Computed values

| Formula | Symmetry | System | Theory | Remark | Result |
|---|---|---|---|---|---|
| tetragonal ordered Hf$_{0.5}$Ti$_{0.5}$O$_{2}$ | I$\bar{4}$m2 | +3% uniaxial strain along [001] | RPBE | - | energy relative to the unstrained cell 4.268 meV/atom; uniaxial stress, positive in tension 3.533 GPa |
| orthorhombic AlGaNP | Pmm2 | -1% biaxial strain in the (001) plane | PBEsol | doubtful | density of states within about 0.2 eV of the Fermi level 0.054 states/eV per atom |
| hexagonal In$_{6}$Cu$_{4}$K | P$\bar{6}$m2 | on the lattice of KAu4In6 | PBEsol | - | density of states within about 0.4 eV of the Fermi level 0.343 states/eV per atom |
| trigonal AlCu$_{2}$Ag | P3m1 | - | PW91 | doubtful: it includes the strain energy of another functional's geometry | formation energy -0.06 eV per atom |
| ordered GaTe$_{0.25}$Se$_{0.25}$S$_{0.5}$ | - | 2D sheet, +1% biaxial strain in its plane | r2SCAN | - | hole mass (harmonic mean over directions) 0.224 m_e; energy relative to the unstrained cell 1.575 meV/atom; mean in-plane stress, positive in tension 0.935 N/m |
| orthorhombic ordered GeS$_{1.5}$Se$_{0.5}$ | Imm2 | - | optB88-vdW | - | density of states within about 0.4 eV of the Fermi level 0.196 states/eV per atom |
| orthorhombic Nb$_{5}$TaN$_{6}$ | Pmm2 | -1% uniaxial strain along [100] | MACE-MPA-0 (machine-learned potential) | - | volume 10.9 Å³ per atom |
| RuCo2PtSi8 | P2/m | - | PBEsol | - | formation energy -0.50 eV per atom |
| trigonal AgLiB$_{2}$C$_{2}$ | P$\bar{3}$m1 | - | PET-OMat-S (machine-learned potential) | - | elastic constant C11 560.0 GPa; elastic constant C12 101.9 GPa; elastic constant C13 45.81 GPa; elastic constant C33 177.5 GPa; elastic constant C44 -57.26 GPa |
| Pd3Bi2AlI2 | I-4m2 | - | PBE | doubtful: it includes the strain energy of another functional's geometry | formation energy -0.28 eV per atom |
| rhombohedral ordered Si$_{1.5}$Ge$_{1.5}$N$_{4}$ | R3 | - | PBEsol | doubtful | hole mass (harmonic mean over directions) 1.488 m_e |
| InBi$_{2}$SbS$_{6}$ | - | 2D sheet | LDA | doubtful | ionization energy 6.36 eV |